Calculated properties

[r²SCAN+U] NiSc3O6 (P-3m1): crystallographic density D_x = 4.04 g/cm^3, E_hull (compound itself excluded from the hull) = 257 meV/atom, D(E_F) = 0.16 per eV per atom
[r2SCAN] Ca3SiO5 (P63mc), (10-11) surface (remark: may be polar): specific surface energy = 1.2 J m⁻²
[HSE06] LiYZrON2 (Imm2): computed minimum direct band gap = 2.91 eV, computed energy gap including spin-orbit interaction = 2.69 eV
[HSE06] BaV2F12 (Fd-3): volume = 36 A^3/atom
[r²SCAN+rVV10] YbYI5 (C2/m): heat of formation = -1.7 eV per atom
[HSE06] LaAsS (Pnma): computed band gap = 0.6 eV
[r2SCAN] Ni3PdP2 (P-62m), (21-32)-oriented surface, no spin: specific surface energy = 1.1 J m⁻²
[r2SCAN] YCo2Cu3 (Cmmm): net magnetic moment μ = 0.0 μ_B/atom